Relaxed structures from a DFT study of the reaction TaI5* + H* → TaI4* + HI* on Si-terminated TaSi2(10-12) precovered with 13.8 H per nm²

They can include metastable forms and reference structures, such as a clean host or a free molecule. Learned potentials proposed many of the starting structures, and made any amorphous part.

A slab (H21Si60Ta27), relaxed in rev-vdW-DF2 with the first 45 atoms held:
108
Lattice="14.3049 0 0 -4.6427 10.6756 0 0 0 27.5" pbc="T T F"
Si 10.787 1.638 6
Si 6.519 2.264 6.038
Si -0.298 5.197 6
Si 9.74 5.822 6.038
Si 2.923 8.755 6
Si -1.344 9.381 6.038
Si 13.721 0.529 6.488
Si 2.636 4.087 6.488
Si 5.857 7.646 6.488
Ta 8.317 0.564 6.88
Si 4.068 1.101 6.86
Ta 11.538 4.123 6.88
Si 7.289 4.66 6.86
Ta 0.454 7.681 6.88
Si 10.509 8.218 6.86
Ta 0.257 3.004 7.31
Ta 3.478 6.563 7.31
Ta 6.698 10.121 7.31
Ta 1.67 0.107 7.74
Ta 4.891 3.665 7.74
Ta 8.112 7.224 7.74
Si 9.069 3.049 7.759
Si -2.015 6.607 7.759
Si 1.205 10.166 7.759
Si 12.182 1.921 8.132
Si 1.098 5.48 8.132
Si 4.319 9.038 8.132
Si 6.761 2.045 8.581
Si 2.493 2.671 8.62
Si 9.981 5.604 8.581
Si 5.714 6.229 8.62
Si -1.103 9.162 8.581
Si 8.935 9.788 8.62
Si 9.695 0.936 9.069
Si -1.389 4.494 9.069
Si 1.831 8.053 9.069
Si 0.042 1.508 9.442
Si 3.263 5.067 9.442
Si 6.483 8.625 9.442
Ta 4.291 0.971 9.461
Ta 7.512 4.53 9.461
Ta 10.733 8.088 9.461
Ta 10.536 3.411 9.891
Ta -0.548 6.97 9.891
Ta 2.672 10.528 9.891
Ta 11.939 0.514 10.301
Si 5.044 3.474 10.335
Ta 0.868 4.047 10.303
Ta 4.08 7.62 10.279
Si -2.827 10.589 10.296
Si 8.255 7 10.355
Si 8.181 2.309 10.707
Si 11.39 5.847 10.68
Si 0.315 9.409 10.667
Si 12.785 3.049 11.149
Si 1.705 6.598 11.15
Si 9.151 9.565 11.193
Si 4.924 10.187 11.197
Si 5.941 6.048 11.282
Si 2.695 2.46 11.396
Si 5.694 1.356 11.638
Si -2.122 8.452 11.614
Si 8.896 4.929 11.751
Ta 0.282 1.376 12.043
Ta 3.484 4.957 12.039
Si 2.547 8.98 12.047
Si 10.3 1.904 12.085
Si -0.679 5.38 12.061
Ta 6.736 8.517 12.097
Ta 3.4 0.156 12.42
Ta 6.559 3.787 12.447
Ta 9.866 7.403 12.514
Si 12.178 0.537 12.866
Ta 7.91 0.833 12.892
Ta 11.2 4.396 12.853
Si 4.21 7.287 12.934
Ta 0.109 7.929 12.863
Si 1.024 3.82 12.964
Si -3.635 9.827 13.18
Si 4.192 2.875 13.412
Si 7.48 6.348 13.509
Si -2.166 6.68 13.476
H 7.496 9.727 13.512
Si 0.992 10.274 13.473
Si 4.708 9.489 13.596
H 0.396 0.529 13.819
Si 12.922 2.666 13.825
H 3.797 4.559 13.795
H 6.267 4.926 13.813
Si 1.694 6.022 13.797
H 6.854 7.94 13.84
H 5.817 3.016 13.995
H -2.192 10.097 13.965
H 4.301 0.498 14.082
Si 8.535 3.246 14.073
H 9.006 7.02 14.082
H 10.845 7.533 14.134
H 10.102 3.704 14.291
H 6.68 0.4 14.436
H 11.882 5.304 14.439
H -1.088 7.457 14.421
H 0.896 8.842 14.394
H 8.732 1.653 14.454
H 3.7 2.618 14.804
H 7.368 6.215 15.003
H 2.067 5.826 15.248
H -1.004 2.37 15.257
H 8.289 3.647 15.504
